DFT results

TiPtAuLi (space group I-4m2, no. 119) (cell parameters taken from TiPtAuCu) was studied in AM05 (remark: doubtful: the average over energy may be far from the value at the Fermi level itself, and can even change the other way), where its DOS near E$_F$ (about ±0.2 eV) equals 0.460 states/eV per atom.